Calculated properties

According to Tersoff (force field), ordered Si₀.₅Ge₀.₅ [No. 164] (+1.2% biaxial strain in the (0001) plane) has an energy relative to the unstrained cell of 3.754 meV/atom and a mean in-plane stress, positive in tension of 2.315 GPa.

According to PBE, ordered In₀.₅Al₀.₅ScO₃ [No. 146] (+1.5% biaxial strain in the (0001) plane) (remark: doubtful: it includes the strain energy of another functional's geometry) has an energy relative to the unstrained cell of -10.46 meV/atom.

At the PET-OMat-S (machine-learned potential) level, Al₄W [No. 8] (-0.5% biaxial strain in the (010) plane) shows an energy relative to the unstrained cell of 0.496 meV/atom and a mean in-plane stress, positive in tension of -1.134 GPa.

At the PBEsol level, TaW₆ [No. 12] (-3.6% biaxial strain in the (001) plane, other dimensions held) shows an energy relative to the unstrained cell of 103.0 meV/atom and a mean in-plane stress, positive in tension of -31.09 GPa.

At the PET-OMat-S (machine-learned potential) level, ordered Mg₀.₅Cd₀.₅Te [No. 160] (+1.5% biaxial strain in the (0001) plane, other dimensions held) shows an energy relative to the unstrained cell of 4.046 meV/atom and a mean in-plane stress, positive in tension of 1.167 GPa.

At the PET-OMat-S (machine-learned potential) level, F₂OSb₂Sr₂Ti₂ [No. 139] (+1.5% biaxial strain in the (001) plane, other dimensions held) shows an energy relative to the unstrained cell of 5.358 meV/atom and a mean in-plane stress, positive in tension of 2.709 GPa.

At the PET-OMAD-S (machine-learned potential) level, RhRu [No. 5] (+1% biaxial strain in the (010) plane, other dimensions held) shows an energy relative to the unstrained cell of 6.069 meV/atom and a mean in-plane stress, positive in tension of 7.071 GPa.

At the MACE-MPA-0 (machine-learned potential) level, N₂NbTi [No. 123] (+1.6% uniaxial strain along [001]) shows an energy relative to the unstrained cell of 4.015 meV/atom and a uniaxial stress, positive in tension of 7.546 GPa.

At the PET-OMAD-S (machine-learned potential) level, cubic double perovskite Ba₂BiO₆Ta (+1.6% biaxial strain in the (001) plane) shows an energy relative to the unstrained cell of 7.094 meV/atom and a mean in-plane stress, positive in tension of 4.336 GPa.

At the PET-OMat-S (machine-learned potential) level, Hf4Sn2SiGeO16 [Pmmm] (+1% uniaxial strain along [010], other dimensions held) shows an energy relative to the unstrained cell of 1.307 meV/atom and a uniaxial stress, positive in tension of 3.560 GPa.

At the SevenNet-l3i5 (machine-learned potential) level, ordered CsTlI₁.₅Cl₁.₅ [No. 160] (+1% biaxial strain in the (0001) plane) shows an energy relative to the unstrained cell of 0.491 meV/atom and a mean in-plane stress, positive in tension of 0.183 GPa.

At the MACE-MPA-0 (machine-learned potential) level, SnBi2Te4 [I-4m2] (-1% uniaxial strain along [001]) shows an energy relative to the unstrained cell of 0.834 meV/atom and a uniaxial stress, positive in tension of -0.763 GPa.